formula	case	functional	remark	result
self-trapped holes (a peroxide at charge +2) in amorphous Ga-Zn oxide (Ga:Zn = 1:2)	within a few Å of an O atom contributing to the VBM, initially fourfold coordinated by Zn (1.94, 1.95, 1.99, 2.04 Å)	HSE06 (relaxed in HSE06)	a learned potential made the glass; not checked against measurements, and a related check on crystals missed; one site in one model	transition level below conduction band (+2/0) 2.35 eV; transition level below conduction band (+2/+1) 2.33 eV; transition level below conduction band (+1/0) 2.38 eV; transition level above valence band (+2/0) 0.44 eV; transition level above valence band (+2/+1) 0.46 eV; transition level above valence band (+1/0) 0.42 eV
Cd_BV_N centre in freestanding single-layer hexagonal BN	-	rev-vdW-DF2	the electrons may not be bound; the conduction band edge is a weakly bound state; such values missed their lab check	transition level below conduction band (-1/-2) -1.14 eV